Ru (11-24) grain boundary; LDA (CP2K, on a learned potential's structure, grid ry: 600, mesh ang: 28, transmission mesh ang: 130); area-specific resistance (ASR) 0.714 fΩ m²
Ru grain boundary on (31-40) with its tightly packed Ru atom replaced by O; r²SCAN (CP2K, on a learned potential's structure, f shell: True, mesh ang: 28, transmission mesh ang: 130); area-specific resistance (ASR) 0.922 fΩ m²
Mo Σ13(134) grain boundary; LDA (SIESTA, unrelaxed, basis: single-ζ polarised, mesh ang: 28, reach ang: 9, transmission mesh ang: 130); area-specific resistance (ASR) 0.703 fΩ m²
a Σ19(331) grain boundary in Cu with S in hole 3; r²SCAN (CP2K, on a learned potential's structure, mesh ang: 28, transmission mesh ang: 130); area-specific resistance (ASR) 1.238 fΩ m²
a Σ7(123) grain boundary in Cu with C for its tight atom; r²SCAN (CP2K, on a learned potential's structure, mesh ang: 28, transmission mesh ang: 130); area-specific resistance (ASR) 0.519 fΩ m²
(11-23) GB in Ru containing C and S interstitials (sites 1 and 2, respectively), a vacancy at the open site and C substituting for Ru at the compressed site; r²SCAN (CP2K, on a learned potential's structure, mesh ang: 28, transmission mesh ang: 130); area-specific resistance (ASR) 0.843 fΩ m²
a (11-24) grain boundary in Ru with C for its tight atom; r²SCAN (our DFT code, on a learned potential's structure); area-specific resistance (ASR) 0.694 fΩ m²
Σ11(332) copper grain boundary containing an interstitial oxygen impurity at site 1; LDA (CP2K, on a learned potential's structure); area-specific resistance (ASR) 0.475 fΩ m²
Σ11(113) iridium grain boundary containing an interstitial nitrogen impurity at site 1; r²SCAN (our DFT code, on a learned potential's structure, mesh ang: 28, transmission mesh ang: 130); area-specific resistance (ASR) 0.939 fΩ m²
Σ11(113) grain boundary in Ir with Si in hole 1 and C in hole 2 and B in hole 3, in a 2-fold cell; r²SCAN (CP2K, on a learned potential's structure, mesh ang: 28, transmission mesh ang: 130); area-specific resistance (ASR) 1.003 fΩ m²
Σ9(221) Rh grain boundary with C segregated to interstitial site 1, O to site 2 and S to site 3; r²SCAN (our DFT code, on a learned potential's structure); area-specific resistance (ASR) 0.885 fΩ m²
(10-13) grain boundary in ruthenium where O occupies void 1, C replaces the host atom at the spacious site and S replaces the one at the compressed site; LDA (SIESTA, on a learned potential's structure, basis: double-ζ polarised, mesh ang: 28, reach ang: 12, transmission mesh ang: 130); area-specific resistance (ASR) 1.199 fΩ m²